Computed values

Compound & Symmetry & Case & Method & Computed smallest direct gap [eV] \\
\hline
Ag2AlBO4 & I-4 & (100) surface, 12.0 Å film & HSE12s & 2.764 \\
ordered MgSe$_{0.5}$Te$_{0.5}$ & P3m1, trigonal & - & HISS & 3.025 \\